{"formula": "A-La2O3", "case": "(001)-oriented surface, d_slab = 18.1 Å", "xc": "vdW-DF-cx", "electron affinity [eV]": 1.51, "observed": "La2O3 (P-3m1): electron affinity = 1.9 eV"}
{"formula": "zinc-blende InP", "sg": "F-43m", "case": "(110) surface, 12.6 Å film", "xc": "PBEsol", "electron affinity [eV]": 4.24, "observed": "electron affinity = 4.38 eV (single crystal, (110) face, photoelectric threshold minus gap)"}
{"formula": "BaF2I2Sr", "case": "2D sheet", "xc": "PBE+D3(BJ)", "electron affinity [eV]": 2.30}
{"formula": "I2NbO", "sg": "C2, no. 5", "case": "2D sheet, thickness of 2 layers", "xc": "r2SCAN+rVV10", "electron affinity [eV]": 4.40}